## t-phase HfO2 (P42/nmc) doped with 6.25% Nb (cation-site basis) and 3.12% N (anion-site basis), σ = 0, single SQS configuration, Hf30Nb2O62N2
r²SCAN+rVV10 results
remark: this method missed its lab check
ΔE relative to the polar Pca2_1 phase: 70.3 meV per formula unit

## monoclinic (P21/c) Hf0.5Zr0.5O2 with Ca on 6.25% of the cation sites and Nb on 12.5% of the cation sites, stress-free, one quasi-random Hf13Zr13Nb4Ca2O64 cell
r²SCAN+rVV10 results
remark: not checked against measurements
ΔE relative to the polar Pca2_1 phase: -53.5 meV per formula unit

## tetragonal (P42/nmc) ZrO2 with Lu on 6.25% of the cation sites and Nb on 6.25% of the cation sites, stress-free, one quasi-random Zr28Lu2Nb2O64 cell
r²SCAN+rVV10 results
remark: this method missed its lab check
ΔE relative to the polar Pca2_1 phase: 17.3 meV per formula unit

## non-polar orthorhombic (Pbcn) Hf0.5Zr0.5O2 with Cd on 3.12% of the cation sites and compensating vacancies on 1.56% of the O sites, stress-free, one quasi-random Zr16Hf15CdO63 cell
r2SCAN meta-GGA results
remark: not checked against measurements
ΔE relative to the polar Pca2_1 phase: 68.3 meV per formula unit